Calculated properties

| compound | symmetry | functional | remark | cell volume per atom [A^3/atom] |
|---|---|---|---|---|
| ZrCrTa2C4 | C2/m, No. 12 | PBEsol | doubtful: it relaxed to a cell whose proportions differ from the given one's by over 8% | 10.9 |
| BaPd2Zn2 | Fmmm, No. 69 | PBEsol | - | 20.1 |
| ZrAgAl | Cmcm, No. 63 | r²SCAN | - | 18.4 |
| Ti2TaNb3Mn6 | I4mm, No. 107 | PBEsol | - | 13.5 |